Formula & System & Theory & Remark & Result \\
\hline
tetragonal (P42/nmc) ZrO$_2$:Zn with Zn at a cation-site fraction of 9.38% and compensating V_O at an O-site fraction of 4.69% & stress-free, Zr$_{29}$Zn$_3$O$_{61}$ SQS supercell, one configuration & r2SCAN+rVV10 & the tetragonal cell is distorted, and is tetragonal only on average & effective coordination number of Zn 4.3; mean bond length of Zn 2.016 Å; effective coordination number of Zr 6.6; mean bond length of Zr 2.143 Å; effective coordination number of O 3.4; mean bond length of O 2.136 Å \\
B3-type ZnO with Cd at 4.17% cation-site occupancy & stress-free, Zn$_{46}$Cd$_2$O$_{48}$ SQS supercell, one configuration & r2SCAN+rVV10 & - & effective coordination number of Zn 4.0; mean bond length of Zn 1.967 Å; effective coordination number of Cd 4.0; mean bond length of Cd 2.163 Å; effective coordination number of O 4.0; mean bond length of O 1.971 Å \\
layered hexagonal ZnO doped with 33.3 cat% Mg, held flat & epitaxially strained to the (0001) plane of the wurtzite phase at -3% biaxial strain, single Zn$_{32}$Mg$_{16}$O$_{48}$ SQS & r2SCAN+rVV10 & - & effective coordination number of Zn 3.2; mean bond length of Zn 1.878 Å; effective coordination number of Mg 4.1; mean bond length of Mg 1.941 Å; effective coordination number of O 3.5; mean bond length of O 1.897 Å \\
wurtzite Zn$_{0.67}$Mg$_{0.33}$O alloyed with Ca at 8.33% of the cation sites & stress-free, Zn$_{28}$Mg$_{16}$Ca$_4$O$_{48}$ SQS supercell, one configuration & r2SCAN+rVV10 & - & effective coordination number of Zn 4.0; mean bond length of Zn 1.976 Å; effective coordination number of Mg 4.0; mean bond length of Mg 1.968 Å; effective coordination number of Ca 4.0; mean bond length of Ca 2.192 Å \\
tetragonal ZrO$_2$:Zn,Mo (P42/nmc, 3.12% Zn and 3.12% Mo relative to all cations) & stress-free, Zr$_{30}$ZnMoO$_{64}$ SQS supercell, one configuration & r2SCAN+rVV10 & - & effective coordination number of Zn 4.6; mean bond length of Zn 2.065 Å; effective coordination number of Zr 6.6; mean bond length of Zr 2.150 Å; effective coordination number of Mo 4.0; mean bond length of Mo 1.803 Å \\
ZrO$_2$ + 6.25 at.% Zn (cation basis), orthorhombic Pbca, antipolar, with 3.12% of O sites empty to balance the dopant charge & stress-free, Zr$_{30}$Zn$_2$O$_{62}$ SQS supercell, one configuration & r2SCAN+rVV10 & - & effective coordination number of Zn 5.1; mean bond length of Zn 2.094 Å; effective coordination number of Zr 6.7; mean bond length of Zr 2.142 Å; effective coordination number of O 3.4; mean bond length of O 2.139 Å \\
wurtzite ZnO with Mg on 25% of the cation sites & stress-free, one quasi-random Zn36Mg12O48 cell & r2SCAN+rVV10 & - & effective coordination number of Zn 4.0; mean bond length of Zn 1.970 Å; effective coordination number of Mg 4.0; mean bond length of Mg 1.960 Å; effective coordination number of O 4.0; mean bond length of O 1.967 Å \\
layered hexagonal ZnO co-doped with 25 cat% Li and 25 cat% Sc, held flat & stress-free, Zn$_{24}$Li$_{12}$Sc$_{12}$O$_{48}$ SQS supercell, one configuration & r2SCAN+rVV10 & - & effective coordination number of Zn 4.3; mean bond length of Zn 2.022 Å; effective coordination number of Li 4.1; mean bond length of Li 2.041 Å; effective coordination number of Sc 4.6; mean bond length of Sc 2.030 Å \\
polar orthorhombic ZrO$_2$ (space group 29) with cation-site Zn at 3.12% and compensating O vacancies on 1.56% of the O sublattice & stress-free, Zr$_{31}$ZnO$_{63}$ SQS supercell, one configuration & r2SCAN+rVV10 & - & effective coordination number of Zn 5.0; mean bond length of Zn 2.085 Å; effective coordination number of Zr 6.7; mean bond length of Zr 2.142 Å; effective coordination number of O 3.4; mean bond length of O 2.140 Å \\
zb-ZnO:Na,Ga with Na on 25% and Ga on 25% of cation sites & stress-free, Zn$_{24}$Na$_{12}$Ga$_{12}$O$_{48}$ SQS supercell, one configuration & r2SCAN+rVV10 & - & effective coordination number of Zn 3.7; mean bond length of Zn 1.959 Å; effective coordination number of Ga 3.9; mean bond length of Ga 1.862 Å; effective coordination number of Na 3.9; mean bond length of Na 2.189 Å \\
layered hexagonal ZnO doped with 50 cat% Mg, held flat & epitaxially strained to the (0001) plane of the wurtzite phase at 0% biaxial strain, single Zn$_{24}$Mg$_{24}$O$_{48}$ SQS & r2SCAN+rVV10 & - & effective coordination number of Zn 3.4; mean bond length of Zn 1.895 Å; effective coordination number of Mg 3.9; mean bond length of Mg 1.920 Å; effective coordination number of O 3.6; mean bond length of O 1.908 Å \\
wurtzite ZnO alloyed with Ca at 8.33% of the cation sites & (0001) growth plane, 0% biaxial strain, disorder represented by a single quasi-random Zn$_{44}$Ca$_4$O$_{48}$ supercell & r2SCAN+rVV10 & - & effective coordination number of Zn 4.0; mean bond length of Zn 1.971 Å; effective coordination number of Ca 4.0; mean bond length of Ca 2.199 Å; effective coordination number of O 3.9; mean bond length of O 1.979 Å \\